First-principles data

| formula | space group | case | theory | result |
|---|---|---|---|---|
| SnCd$_{5}$Se$_{3}$TeS$_{2}$ | #8 | shear strain of +1.5% between the [010] and [100] directions | MACE-MPA-0 (machine-learned potential) | E$_{strain}$ 0.337 meV per atom; τ 0.289 GPa |
| Pt$_{3}$Ni$_{5}$Ge$_{3}$Si$_{5}$ | #8 | 3 GPa | PBEsol | volume 13.3 Å^3/atom |
| ordered Mg$_{0.5}$Zn$_{0.5}$O | #8 | +0.8% isotropic strain within the (001) plane | r2SCAN | maximum first-shell Zn–neighbour separation r$_{max}$ 2.001 Å; lattice strain perpendicular to the (001) planes -0.875 % |
| Pt$_{8}$Pb | #139 | - | r2SCAN | mean density of states in a window of roughly ±0.2 eV centred on E$_{F}$ 1.064 states/eV per atom |
| HfMoSi3C5 | P3m1 | - | SCAN+rVV10 | volume 11.8 Å^3/atom |
| MgHF | Pmn21 | - | HSE06 | onset of the high-absorption region (α ≥ 10/μm) 6.829 eV; optical reflectivity at a wavelength of 589 nm 4.547 %; refractive index at 589 nm 1.542; optical extinction coefficient at a wavelength of 589 nm 0.000; refractive index at 193 nm 1.929; optical extinction coefficient at a wavelength of 193 nm 0.007 |
| PbCoC$_{2}$O$_{6}$ | #166 | - | PBEsol | formation energy from the elements -1.23 eV atom⁻¹ |
| ordered CdS$_{0.5}$Se$_{0.5}$ | #156 | shear strain of +3.38% between the [11$\bar{2}$0] and [1$\bar{1}$00] directions | LDA | theoretical E$_{g}$ (direct) 0.477 eV |